Calculated properties

Compound & Case & Method & Remark & Result \\
\hline
amorphous In-Ga-Zn oxide (In:Ga:Zn = 1:1:2) & O atom (bonded to 1 In and 2 Ga; 2.67 Å from the defect) at an O vacancy with one H 3.1 Å away (charge -1; as H on metal; the missing O was bonded to 2 Ga and 1 Zn; the metals nearest to the vacant site are In at 1.8 Å, Zn at 2.1 Å, Ga at 2.7 Å, In at 3.0 Å and Ga at 3.1 Å) & r2SCAN meta-GGA & not checked against measurements; a learned potential made the glass; it may ionize in a larger cell; metals trap two of the electrons, and in HSE06 such forms are almost never as stable as charge +1; without the cell's charged background, about 0.2 eV higher per unit of positive charge; with the core hole its sign may differ & O 1s XPS binding energy shift (initial-state approximation) referenced to the mean of all O sites in the defect-free film -0.19 eV; initial-state chemical shift of the O 1s XPS binding energy from the same atom's defect-free value 0.10 eV \\
gaseous Ru(CH2CHCH2)(CH3O)(cod) & cod: 1,5-cyclooctadiene & ωB97X-D3(BJ) & - & electric dipole moment 2.18 D \\
reaction RuCl₄* + H* → RuCl₃* + HCl* on Ru(0001) precovered with 11.8 H per nm² & lateral cell area: 1.02 nm² & harmonic transition-state theory on RPBE//rev-vdW-DF2 & the barrier may be too high, as the path starts above the reactants' lowest state; the barrier may be too low, as DFT didn't follow the whole path; DFT didn't follow the whole path; may be too fast, as any rise to the separated fragments isn't counted & log10 of the forward rate constant in s⁻¹ at 200 °C, per site at unit coverages -5.2; log10 of the forward rate constant in s⁻¹ at 300 °C, per site at unit coverages -1.7; log10 of the forward rate constant in s⁻¹ at 400 °C, per site at unit coverages 0.7 \\
aqueous cleavage of the Si-O bond of Si(CH3)2(OH)-OH (a cluster model of a low-k organosilicate) by OH⁻ & 3 additional explicit water molecules, 1 M etchant, associative mechanism & DLPNO-CCSD(T)/CBS//B3LYP-D4 plus ωB97M-V/SMD solvation & this method missed its lab check & ΔG‡ at 25 °C (maximum rise in G from the reactants or any prior minimum) 65.0 kJ/mol; log10 of the Eyring rate constant per bond (s⁻¹) at 25 °C and 1 M etchant 1.4 \\